ZrRh2Cu [No. 123]; HSE12s; cell volume per atom 14.6 Å³/atom
Ti5Ru [No. 123]; OFR2; cell volume per atom 16.1 Å³/atom